| crystal | space group | functional | calculated E_gap [eV] |
|---|---|---|---|
| Na3Cd2Bi3 | Cmcm | LDA | 0.00 |
| tetragonal Ba2CuNiO4 | I-42m | PBE | 0.00 |
| tetragonal RbLiZrF6 | P4/nmm | HSE06 | 8.97 |
| hexagonal Hg2NI | P63/mmc | HSE06 | 1.58 |
| orthorhombic ScTiGe4 | Amm2 | r2SCAN | 0.00 |
| orthorhombic CsLi2Bi | Pmmn | HSE06 | 0.90 |
| Cs2Mg(TeO3)2 | P-3m1 | r²SCAN+rVV10 | 3.87 |
| tetragonal ThHfO4 | I41/a | r²SCAN+rVV10 | 5.29 |
| monoclinic strontium metavanadate | C2/m | HSE06 | 4.42 |
| tetragonal Ag2SrSiSe4 | I-42m | HSE06 | 0.95 |
| rhombohedral bismuth orthoborate | R3 | HSE06 | 3.75 |
| MgIn2S4 | P3m1 | HSE06 with spin-orbit coupling | 0.47 |